First-principles data

the (0001) twin boundary in WC-type TaN (boundary-normal tension at 0 K under lateral constraint, 16-site bicrystal (narrowest 2.9 Å across), GB-to-GB distance 11 Å, 520 eV cutoff energy, strain relative to the clean cell's length) was studied in DFT (r2SCAN), where its distance between the N-Ta neighbours that the load stretches most (at 0% strain) equals 2.21 Å and its radius of the largest void, to the nearest nucleus (at 0% strain) equals 1.8 Å.